DFT results

Crystal, Case, Functional, Remark, ΔE_B(Si 2p) relative to the same atom in the defect-free system [eV]
SiO2/Si(110) structure after nitridation, "Si atom (bonded to 1 O at 1.61 Å, 1 N at 1.78 Å and 2 Si at 2.32 to 2.40 Å; 1.8 Å from the defect's centre; 0.7 Å into the Si from the interface) at an N dangling bond (backed by two Si) (charge +1; 0.2 Å into the Si from the interface) in a stack", HSE06 ΔSCF, atoms' shifts narrowly missed their lab check; one small model of the interface; the defect has rebonded away from its first site; the frozen core made Si's shifts 12% too large in test molecules, 1.41